Crystal  Space group  Case  Theory  Result
CoGe4  Ccce, #68  -  TM  DOS within ~0.4 eV of E_F 0.315 states/eV per atom
Sc7Ti  P-6m2  -  r2SCAN-L  DOS within ~0.4 eV of E_F 1.706 states/eV per atom
Ni3AgAu2In6  R-3, #148  +3% biaxial strain parallel to (0001)  DFT (PBEsol)  DOS within ~0.4 eV of E_F 0.472 states/eV per atom; energy difference ΔE with respect to the unstrained lattice 16.21 meV/atom; avg. in-plane stress (+ = tension) 4.288 GPa
CrMo3Ru2  R-3m, #166  -  WC  DOS within ~0.4 eV of E_F 0.777 states/eV per atom